Calculations on a freestanding sheet of ordered In₀.₇₅Ga₀.₂₅Se (Pm, No. 6) (layer count 2) with r2SCAN+D3(BJ) (remark: doubtful) yield a directionally averaged hole effective mass (harmonic mean) of 3.205 m_e. With r2SCAN, we obtain for SnZnTe₂ (P6₃mc, No. 186) a directionally averaged hole effective mass (harmonic mean) of 0.283 m_e. With HSE03, we obtain for LaAuS2 (C2/m) (remark: doubtful) a directionally averaged hole effective mass (harmonic mean) of 0.718 m_e. Calculations on Hf₂TiSnS₈ (P2/m, No. 10) with SOGGA (remark: doubtful: the gap is so narrow that the bands may be inverted) yield a directionally averaged hole effective mass (harmonic mean) of 0.833 m_e. Calculations on Cr₂Ag₂SbS₆ (C2/m, No. 12) with PBEsol yield a directionally averaged hole effective mass (harmonic mean) of 0.747 m_e, a polycrystalline shear modulus in the Voigt-Reuss-Hill approximation of 14.47 GPa, a Young's modulus (Voigt–Reuss–Hill average) of 39.95 GPa, a maximum local spin moment of 2.501 μB, a Poisson's ratio (Voigt–Reuss–Hill average) of 0.380 and a polycrystalline longitudinal elastic wave velocity vl of 4.141 km s⁻¹. With PBEsol+D3, we obtain for ordered TlOCl₀.₅Br₀.₅ (Pmm2, No. 25) (remark: doubtful) a directionally averaged hole effective mass (harmonic mean) of 1.915 m_e. Calculations on SrCoAsO₆ (P312, No. 149) with PBEsol+U yield a directionally averaged hole effective mass (harmonic mean) of 1.492 m_e and a maximum local spin moment of 1.450 μB. Calculations on ScSbO₄ (P2₁/c, No. 14) with r2SCAN+D3(BJ) yield a directionally averaged hole effective mass (harmonic mean) of 1.831 m_e. Calculations on Pb3S2Se (P21/m) with r2SCAN (remark: doubtful) yield a directionally averaged hole effective mass (harmonic mean) of 0.146 m_e. Calculations on Cs₄CuAgNb₂S₈ (F222, No. 22) with r2SCAN yield a directionally averaged hole effective mass (harmonic mean) of 2.670 m_e and an excess enthalpy over a mechanical mixture of Fddd Cs₂AgNbS₄ and Fddd Cs₂CuNbS₄ of 6.268 meV per atom. Calculations on ordered Hf₀.₂₅Ti₀.₇₅NiSi (P-43m, No. 215) with PBEsol yield a directionally averaged hole effective mass (harmonic mean) of 1.046 m_e, a polycrystalline shear modulus in the Voigt-Reuss-Hill approximation of 98.35 GPa, a Young's modulus (Voigt–Reuss–Hill average) of 247.2 GPa, a highest Γ-point phonon frequency of the simulation cell of 383.1 cm-1, an excess enthalpy over a mechanical mixture of F-43m TiNiSi and F-43m HfNiSi of 11.17 meV per atom and a Poisson's ratio (Voigt–Reuss–Hill average) of 0.257. With PBEsol, we obtain for In₅AlP₆ (R3, No. 146) a directionally averaged hole effective mass (harmonic mean) of 0.212 m_e. Calculations on ScNaNbVO₇ (P1, No. 1) with r2SCAN yield a directionally averaged hole effective mass (harmonic mean) of 2.770 m_e and an excess enthalpy over a mechanical mixture of C2 ScNaV₂O₇ and C2 ScNaNb₂O₇ of 6.156 meV per atom. With r2SCAN, we obtain for ordered Li₂Zr₀.₅Ti₀.₅O₃ (C2, No. 5) (remark: doubtful) a directionally averaged hole effective mass (harmonic mean) of 1.297 m_e. With HSE06+D3(BJ), we obtain for Te2AsPS (C2/m) (remark: doubtful) a directionally averaged hole effective mass (harmonic mean) of 0.360 m_e. Calculations on Al₂TeSSe (Cc, No. 9) with LDA yield a directionally averaged hole effective mass (harmonic mean) of 0.522 m_e.